Computed values

Formula & Space group & Case & Functional & Remark & Result \\
\hline
zinc zirconium oxide (ZnZrO3) & R3c & (11-20)-oriented surface, slab thickness = 5.3 Å & LDA & - & IP 6.7 eV \\
Zr3CN2 & P-3m1 & (10-10) surface, 11.3 Å film & optB88-vdW & doubtful: it includes the strain energy of another functional's geometry & E_surf 3.0 J/m^2 \\